Ru36Ta54C10 as a non-crystalline solid, prepared by the melt-quenching technique by PBEsol (remark: a learned potential made the glass) → closest C···C contact 2.81 angstrom, minimum C–Ru interatomic distance 1.98 angstrom, minimum C–Ta interatomic distance 2.05 angstrom, closest Ru···Ru contact 2.45 angstrom, minimum Ru–Ta interatomic distance 2.40 angstrom, closest Ta···Ta contact 2.63 angstrom